Computed values

## (0001) face of ruthenium with 25% of its hcp hollows filled by oxygen in a 2×2 superstructure, C atom (bonded to 3 H and N; one of 3 alike) of intact adsorbed AlH3(NMe3), adsorbed at an areal density of 0.99/nm²
PBEsol ΔSCF on r2SCAN+rVV10 geometries results
remark: not checked against measurements; at best metastable, as a reacted form is lower; the hole is probably overscreened in this small cell
core-level C 1s binding-energy shift (relative to C bonded to 3 H and N in gaseous AlH3(NMe3), after adding the adsorbate-free surface's work function): -1.12 eV

## p(2×2) asymmetric-dimer reconstruction of clean Si(100), C atom (in C2H5; bonded to 2 H and C, and to Si of the surface) of reacted GaEt3 (split into C4H10Ga (on Si) and C2H5 (on Si)), adsorbed at an areal density of 0.85/nm²
PBEsol ΔSCF on r2SCAN+rVV10 geometries results
remark: not checked against measurements; other products may be lower
core-level C 1s binding-energy shift (relative to C bonded to 2 H, C and Ga in gaseous GaEt3): -0.39 eV

## adsorbate-free Ir (111) facet, C atom (in CO; bonded to O, and to Ir of the surface; one of 2 alike) of reacted Mo(CO)6 (split into C4MoO4 (on Ir) and 2 × CO (on Ir)), adsorbed at an areal density of 0.98/nm²
PBEsol ΔSCF on r2SCAN+rVV10 geometries results
remark: not checked against measurements; other products may be lower
core-level C 1s binding-energy shift (relative to C bonded to O and Mo in gaseous hexacarbonylmolybdenum, after adding the adsorbate-free surface's work function): -1.63 eV

## bare amorphous InGaZnO₄ substrate, C atom (bonded to H, 2 C and Pt; one of 3 alike) of intact adsorbed Pt(MeCp)Me3, adsorbed at an areal density of 0.86/nm²
PBEsol ΔSCF on r2SCAN+rVV10 geometries results
remark: not checked against measurements; one small patch, and a learned potential made the glass
core-level C 1s binding-energy shift (relative to C bonded to H, 2 C and Pt in gaseous Pt(MeCp)Me3, 1.42, 1.43 and 2.33 Å from its heavy neighbours): 0.61 eV

## amorphous SiO2 with 4.1 OH per nm², C atom (bonded to 3 H and Al; C-Al 1.96 Å; one of 2 alike) of intact adsorbed AlMe3, coverage 0.69 per nm²
HSE06 ΔSCF on r2SCAN+rVV10 geometries results
remark: not checked against measurements; one small patch, and a learned potential made the glass; the surface is metastable, as it has a lower form; at best metastable, as a reacted form is lower
core-level C 1s binding-energy shift (relative to C bonded to 3 H and Al in gaseous AlMe3): -1.36 eV

## TiO₂(001) (anatase, hydroxylated, terminal OH at 4.7 nm⁻²), C atom (in C4H12N, which has no bond to the surface; bonded to 3 H and C) of reacted BuNH2 (turned into C4H12N (with H from the slab, with no bond to the surface)), adsorbed at an areal density of 0.78/nm²
HSE06 ΔSCF on r2SCAN+rVV10 geometries results
remark: not checked against measurements; the real surface's full reconstruction is left out; other products may be lower
core-level C 1s binding-energy shift (relative to C bonded to 3 H and C in gaseous BuNH2): -0.16 eV

## adsorbate-free Co (0001) facet, C atom (in CO; bonded to O, and to 3 Co of the surface) of the adsorbed product of the step Ru(dmbd)(CO)3 → Ru(dmbd)(CO)2* + CO* (dmbd = 2,3-dimethylbutadiene), adsorbed at an areal density of 1.19/nm²
RPBE ΔSCF on r2SCAN+rVV10 geometries results
remark: not checked against measurements; the product may have lower forms
core-level C 1s binding-energy shift (relative to C bonded to O and Ru in gaseous Ru(dmbd)(CO)3, after adding the adsorbate-free surface's work function): -2.82 eV

## bare (-111) surface of monoclinic HfO₂, C atom (bonded to 3 H and In; C-In 2.16 Å) of intact adsorbed InMe3, adsorbed at an areal density of 0.76/nm²
HSE06 ΔSCF on r2SCAN+rVV10 geometries results
remark: not checked against measurements
core-level C 1s binding-energy shift (relative to C bonded to 3 H and In in gaseous InMe3): -0.77 eV

## hydroxylated α-Al₂O₃(0001) slab carrying 15.3 bridging OH groups per square nanometer of surface, C atom (bonded to H, 2 C and Mg; one of 5 alike) of intact adsorbed MgCp2, adsorbed at an areal density of 0.73/nm²
r2SCAN ΔSCF on r2SCAN+rVV10 geometries results
remark: not checked against measurements; partly dissociated, with a bond stretched by over 18%
core-level C 1s binding-energy shift (relative to C bonded to H, 2 C and Mg in gaseous MgCp2): -2.17 eV
initial-state part of the C 1s shift (relative to C bonded to H, 2 C and Mg in gaseous MgCp2): -1.36 eV
final-state (screening) part of the C 1s shift (relative to C bonded to H, 2 C and Mg in gaseous MgCp2): -0.81 eV

## bare RuAl(110) surface, C atom (bonded to H, 2 C and Ru, and to Ru of the surface; one of 2 alike) of intact adsorbed (benzene)(1,3-cyclohexadiene)ruthenium, adsorbed at an areal density of 1.00/nm²
PBEsol ΔSCF on r2SCAN+rVV10 geometries results
remark: not checked against measurements; partly dissociated, with a bond stretched by over 18%; at best metastable, as a reacted form is lower
core-level C 1s binding-energy shift (relative to C bonded to H, 2 C and Ru in gaseous Ru(C6H6)(chd), 1.42, 1.43 and 2.13 Å from its heavy neighbours, after adding the adsorbate-free surface's work function): 0.06 eV

## model 2 of the polar SiO₂/4H-SiC interfaces, C atom (bonded to 4 Si at 1.88 to 1.98 Å; 2.0 Å from the defect's centre; 1.3 Å into the 4H-SiC from the interface at the Si face (0001) of 4H-SiC) at a Si dangling bond (backed by three C) (charge -1; 0.5 Å into the 4H-SiC from the interface at the Si face (0001) of 4H-SiC) in a stack
PBEsol ΔSCF on HSE06 geometries results
remark: atoms' shifts narrowly missed their lab check; one small model of the interface
core-level C 1s binding-energy shift (relative to the same atom without the defect): -0.75 eV
initial-state part of the C 1s shift (relative to the same atom without the defect): -0.61 eV
final-state (screening) part of the C 1s shift (relative to the same atom without the defect): -0.14 eV

## cubic diamond (C), Hᵢ–Si(C) center, charge +1, atom: C with 3 C at 1.52 Å and 1 Si at 1.72 Å, 1.7 Å from the defect
r2SCAN ΔSCF results
remark: such values missed their lab check
core-level C 1s binding-energy shift (relative to the perfect crystal): -0.54 eV
initial-state part of the C 1s shift (relative to the perfect crystal): -0.61 eV
final-state (screening) part of the C 1s shift (relative to the perfect crystal): 0.07 eV

## bixbyite (Ia-3) In₂O₃ with a hydroxylated (111) face carrying bridging OH at an areal density of 3.4 nm⁻², C atom (in C2H5S; bonded to 3 H and C) of the adsorbed product of the step OH* + EtSH → SEt* + H2O, adsorbed at an areal density of 0.56/nm²
r2SCAN ΔSCF on r2SCAN+rVV10 geometries results
remark: not checked against measurements; the product may have lower forms
core-level C 1s binding-energy shift (relative to C bonded to 3 H and C in gaseous EtSH): -1.72 eV
initial-state part of the C 1s shift (relative to C bonded to 3 H and C in gaseous EtSH): -0.55 eV
final-state (screening) part of the C 1s shift (relative to C bonded to 3 H and C in gaseous EtSH): -1.17 eV

## (0001) surface of β-Si₃N₄ with NH₂ and NH coverages of 6.0 and 6.0 nm⁻², C atom (in C2H7AlN; bonded to 2 H, C and Al) of the adsorbed product of the step N-AlEt2* + NH3 → N-AlEt(NH2)* + C2H6 (earlier: AlEt3 monomer binds at N-H and loses Et as C2H6), adsorbed at an areal density of 0.67/nm²
PBEsol ΔSCF on r2SCAN+rVV10 geometries results
remark: not checked against measurements; the product may have lower forms
core-level C 1s binding-energy shift (relative to C bonded to 2 H, C and Al in gaseous AlEt3): -1.93 eV

## Si₀.₅Ge₀.₅(100)(2×1) surface with one hydrogen atom bonded to each end of every dimer, C atom (in C6H18N3Zr; bonded to 3 H and N; one of 6 alike) of the adsorbed product of the step Si-H* + Zr(NMe2)4 → Si-Zr(NMe2)3* + HNMe2, adsorbed at an areal density of 0.82/nm²
HSE06 ΔSCF on r2SCAN+rVV10 geometries results
remark: not checked against measurements; one random arrangement of the alloy; the product may have lower forms
core-level C 1s binding-energy shift (relative to C bonded to 3 H and N in gaseous Zr(NMe2)4): -0.12 eV

## clean (0001) surface of hexagonal La₂O₃, C atom (in C2H6N; bonded to 3 H and N, and to La of the surface) of the adsorbed product of the step SiMe3(NMe2) → SiMe3* + NMe2*, adsorbed at an areal density of 0.83/nm²
HSE06 ΔSCF on r2SCAN+rVV10 geometries results
remark: not checked against measurements; the product may have lower forms; a little less sure, as it converged slowly
core-level C 1s binding-energy shift (relative to C bonded to 3 H and N in gaseous SiMe3(NMe2)): -0.83 eV

## Mo(110)-(2×1) with 0.5 ML of O in threefold hollow sites, C atom (bonded to H and 2 C; one of 5 alike) of intact adsorbed benzaldehyde, adsorbed at an areal density of 0.89/nm²
PBEsol ΔSCF on r2SCAN+rVV10 geometries results
remark: not checked against measurements
core-level C 1s binding-energy shift (relative to C bonded to H and 2 C in gaseous benzaldehyde, 1.38 and 1.39 Å from its heavy neighbours, after adding the adsorbate-free surface's work function): -1.72 eV

## pristine C54 TiSi₂(001), C atom (bonded to H, C and N) of intact adsorbed pyrrole, adsorbed at an areal density of 0.64/nm²
r2SCAN ΔSCF on r2SCAN+rVV10 geometries results
remark: not checked against measurements; the thin slab distorts; the surface is metastable, as it has a lower form
core-level C 1s binding-energy shift (relative to C bonded to H, N and C in gaseous pyrrole, after adding the adsorbate-free surface's work function): -1.79 eV
initial-state part of the C 1s shift (relative to C bonded to H, N and C in gaseous pyrrole, after adding the adsorbate-free surface's work function): 0.89 eV
final-state (screening) part of the C 1s shift (relative to C bonded to H, N and C in gaseous pyrrole, after adding the adsorbate-free surface's work function): -2.68 eV

## bare GaAs(110) surface, C atom (bonded to H and 2 C; one of 3 alike) of intact adsorbed pyridine, adsorbed at an areal density of 0.74/nm²
r2SCAN ΔSCF on r2SCAN+rVV10 geometries results
remark: not checked against measurements; less sure, as electrons probably drifted into a level that the hole pulls down
core-level C 1s binding-energy shift (relative to C bonded to H and 2 C in gaseous pyridine, 1.39 and 1.39 Å from its heavy neighbours): -0.33 eV
final-state (screening) part of the C 1s shift (relative to C bonded to H and 2 C in gaseous pyridine, 1.39 and 1.39 Å from its heavy neighbours): -1.81 eV

## hydroxylated m-ZrO₂(-111) slab with 4.5 bridge-bonded OH per nm² of surface, C atom (bonded to 2 H, C and S) of intact adsorbed EtSH, adsorbed at an areal density of 0.75/nm²
r2SCAN ΔSCF on r2SCAN+rVV10 geometries results
remark: not checked against measurements; at best metastable, as a reacted form is lower
core-level C 1s binding-energy shift (relative to C bonded to 2 H, C and S in gaseous EtSH): -1.13 eV
initial-state part of the C 1s shift (relative to C bonded to 2 H, C and S in gaseous EtSH): 0.19 eV
final-state (screening) part of the C 1s shift (relative to C bonded to 2 H, C and S in gaseous EtSH): -1.32 eV

## 4H-SiC [P6₃mc, No. 186], point defect Ta(Si), 4H polytype, charge +1, on the Si site with 4 C at 1.88 to 1.89 Å, atom: C with 4 Si at 1.90 to 1.92 Å, 3.1 Å from the defect
r2SCAN ΔSCF results
remark: such values missed their lab check
core-level C 1s binding-energy shift (relative to the same site in the perfect crystal): 0.58 eV
core-level C 1s binding-energy shift (relative to the mean over C's sites in the perfect crystal): 0.61 eV
initial-state part of the C 1s shift (relative to the same site in the perfect crystal): 0.68 eV
final-state (screening) part of the C 1s shift (relative to the same site in the perfect crystal): -0.10 eV

## ZrHfO₄ [Pc, No. 7], V(O)–C(O) center, polar orthorhombic phase, Hf and Zr in alternate (001) planes, charge -2, on the O site with 2 Hf at 2.13 to 2.25 Å and 2 Zr at 2.13 to 2.26 Å and the O site with 2 Hf at 2.12 to 2.24 Å and 2 Zr at 2.15 to 2.26 Å, atom: C with 2 Zr at 2.09 to 2.10 Å, 2 Hf at 2.12 to 2.19 Å and 2 O at 2.65 to 2.70 Å, part of the defect
HSE06 ΔSCF on r2SCAN geometries results
remark: such values missed their lab check
core-level C 1s binding-energy shift (relative to C on O's site at charge -2): 0.10 eV